Computed values

* C10H6N2O6Re2 [P2_1/m, #11]: HSE06 hybrid DFT calculated bandgap 2.84 eV
* Ge2 P2 Se6 [Pc, #7]: HSE06 hybrid DFT calculated bandgap 2.19 eV
* Cd2 Cu1 F9 K3 [C2/m, #12]: HSE06 hybrid DFT calculated bandgap 4.09 eV
* C4H4N8O2 [P2_1/c, #14]: HSE06 hybrid DFT calculated bandgap 3.31 eV